Computed values

* SnZr3 (space group Pm-3m): optB88-vdW density of states within about 0.4 eV of the Fermi energy 1.262 states/eV per atom
* AuMo2 (space group Fmmm): vdW-DF-cx density of states within about 0.4 eV of the Fermi energy 0.752 states/eV per atom
* CoRh3O8 (space group R-3m): r2SCAN+D3(BJ) density of states within about 0.4 eV of the Fermi energy 0.702 states/eV per atom, electron spin polarization in an energy window around EF -27.07 %, frequency of the highest optical mode at Γ in the computed cell 554.5 1/cm, highest spin moment of any atom 0.499 μB
* PbSnAu4Sb4 (space group C2/m): AM05 density of states within about 0.4 eV of the Fermi energy 0.474 states/eV per atom
* PtPd2Ga (space group Fmmm): vdW-DF-cx density of states within about 0.4 eV of the Fermi energy 0.600 states/eV per atom
* BiSn6Au3Sb2 (space group C2/m), -1.5% uniaxial strain along [001]: r2SCAN+SOC density of states within about 0.4 eV of the Fermi energy 0.429 states/eV per atom
* Ga2In3MgO8 (space group Imm2): PBEsol density of states within about 0.4 eV of the Fermi energy 0.091 states/eV per atom, arithmetic mean of the Voigt and Reuss shear moduli 53.96 GPa, Hill-averaged Young's modulus 144.3 GPa, frequency of the highest optical mode at Γ in the computed cell 574.5 1/cm, mixing energy relative to MgGa5O8 and MgIn5O8 in the F-43m structure 15.19 meV per atom, ν (Hill average) 0.337
* SnCu2Mg2Sb (space group P-4m2): LDA density of states within about 0.4 eV of the Fermi energy 0.247 states/eV per atom, mixing energy relative to MgCuSn and MgCuSb in the F-43m structure -6.164 meV per atom
* Ir3Cu (space group Cmmm): optB88-vdW density of states within about 0.4 eV of the Fermi energy 1.321 states/eV per atom
* Sn2Ta2S7Se (space group P3m1), +1.5% uniaxial strain along [11-20]: HSE06+D3(BJ) density of states within about 0.4 eV of the Fermi energy 0.240 states/eV per atom, strain energy 1.949 meV per atom, uniaxial stress (tension positive) 2.048 GPa
* In2AuPd (space group P-3m1): HSE06 density of states within about 0.4 eV of the Fermi energy 0.345 states/eV per atom
* CuSrBaO2Se (space group I4/mmm), +1% biaxial strain in the (001) plane: optB88-vdW density of states within about 0.4 eV of the Fermi energy 0.389 states/eV per atom
* Mo4HfSe9Te (space group P3m1): optB88-vdW density of states within about 0.4 eV of the Fermi energy 0.697 states/eV per atom
* PdNiLaAs2 (space group F222): r2SCAN+rVV10 density of states within about 0.4 eV of the Fermi energy 0.417 states/eV per atom, mixing energy relative to LaNi2As2 and LaPd2As2 in the I4/mmm structure 47.12 meV per atom
* Al3Ga2O8 (space group C2/m), +1% biaxial strain in the (010) plane: LDA density of states within about 0.4 eV of the Fermi energy 0.401 states/eV per atom
* Sn4In4AgCu (space group Amm2): PBEsol density of states within about 0.4 eV of the Fermi energy 0.452 states/eV per atom, frequency of the highest optical mode at Γ in the computed cell 131.7 1/cm
* NbTi2Zr3N6 (space group P3m1): PBEsol density of states within about 0.4 eV of the Fermi energy 0.383 states/eV per atom, arithmetic mean of the Voigt and Reuss shear moduli 167.4 GPa, Hill-averaged Young's modulus 420.0 GPa, single-crystal elastic constant C11 486.3 GPa, single-crystal elastic constant C12 158.4 GPa, single-crystal elastic constant C13 203.6 GPa
* W4Zr3HfN4 (space group I4mm): HSE06 density of states within about 0.4 eV of the Fermi energy 0.331 states/eV per atom, arithmetic mean of the Voigt and Reuss shear moduli 161.0 GPa, Hill-averaged Young's modulus 406.3 GPa, single-crystal elastic constant C11 531.6 GPa, single-crystal elastic constant C12 158.5 GPa, single-crystal elastic constant C13 170.2 GPa
* Cu4Sc3YSi4 (space group C2/m): r2SCAN density of states within about 0.4 eV of the Fermi energy 0.399 states/eV per atom, frequency of the highest optical mode at Γ in the computed cell 368.9 1/cm
* MnNiRhTa (space group I-4m2): r2SCAN density of states within about 0.4 eV of the Fermi energy 0.658 states/eV per atom, highest spin moment of any atom 3.772 μB
* Cu3Rh2 (space group C2/m): LDA density of states within about 0.4 eV of the Fermi energy 0.812 states/eV per atom
* CdPt2Y2 (space group C2/m): r2SCAN density of states within about 0.4 eV of the Fermi energy 0.563 states/eV per atom, frequency of the highest optical mode at Γ in the computed cell 191.6 1/cm
* Al3IrTa2 (space group P6_3/mmc): r2SCAN density of states within about 0.4 eV of the Fermi energy 0.486 states/eV per atom
* TiZrHfN3 (space group P-3m1): LDA density of states within about 0.4 eV of the Fermi energy 0.347 states/eV per atom